Computed values

Within r2SCAN meta-GGA, NbK2SbO6 (space group I4/mmm, No. 139) is found to have an ε_inf of 4.61, a lowest optical phonon frequency ω_opt(Γ) of 95 cm⁻¹, a top of the phonon spectrum at Γ with the LO–TO correction applied of 864 cm⁻¹ and a mean infrared-active phonon frequency of 180 cm⁻¹.

Cd2At2I2O12 (space group P21, No. 4) was studied in r2SCAN meta-GGA, where its ε_inf equals 4.65.

Within r2SCAN meta-GGA, TlOCN (space group Ima2, No. 46) is found to have an ε_inf of 3.71.

InLuCsF7 (space group P4mm, No. 99) was studied in r2SCAN meta-GGA, where its ε_inf equals 2.08, its lowest optical phonon frequency ω_opt(Γ) equals 17 cm⁻¹ and its top of the phonon spectrum at Γ with the LO–TO correction applied equals 593 cm⁻¹.

monoclinic ScSr2SbO6 was studied in r2SCAN meta-GGA, where its ε_inf equals 3.90, its lowest optical phonon frequency ω_opt(Γ) equals 71 cm⁻¹, its top of the phonon spectrum at Γ with the LO–TO correction applied equals 778 cm⁻¹ and its mean infrared-active phonon frequency equals 181 cm⁻¹.

Within r2SCAN meta-GGA, V2ScCsO7 (space group R3m, No. 160) is found to have an ε_inf of 3.41, a lowest optical phonon frequency of 21 cm⁻¹, a top of the phonon spectrum at Γ with the LO–TO correction applied of 996 cm⁻¹ and a width of the negative-permittivity region between 770 and 1250 cm⁻¹ of 101 cm⁻¹.

NaSbS2 (space group R-3m, No. 166) was studied in DFT (PBEsol), where its ε_inf equals 9.78, its lowest optical phonon frequency ω_opt(Γ) equals 76 cm⁻¹, its top of the phonon spectrum at Γ with the LO–TO correction applied equals 281 cm⁻¹ and its mean infrared-active phonon frequency equals 81 cm⁻¹.

2H-GaSb was studied in HSE06+D3, where its ε_inf equals 12.42, its lowest optical phonon frequency ω_opt(Γ) equals 40 cm⁻¹ and its top of the phonon spectrum at Γ with the LO–TO correction applied equals 247 cm⁻¹. Measurements on GaSb (cubic, F-43m) find an electronic permittivity of 14.44 (298 K).